DFT results

r2SCAN predicts that La₂MnZnN [P4/mmm] has a resistivity × MFP, worst axis of 43.1 ×10⁻¹⁶ Ω m².